SiC (F-43m), in hydrostatic tension; RPBE (remark: not checked against measurements); theoretical isotropic tensile strength σth (first peak in true stress) 35.3 GPa; nominal mean linear strain at the stress peak 16 %